According to r²SCAN on HSE06 geometries, Mg on B's site next to interstitial H in BN (space group F-43m) (charge +1, spin 1/2, about Cs symmetry, nucleus: B with 4 N at 1.52 to 1.57 Å, 1.52 Å from the atom with the most spin, mean of 2 alike) (remark: probably depends on the cell's size; in a test radical the isotropic part was over 25% off the all-electron value) has an isotropic ¹¹B hyperfine coupling a of -12.0 MHz and an axial ¹¹B hyperfine coupling b (A∥ = a + 2b) of 0.96 MHz.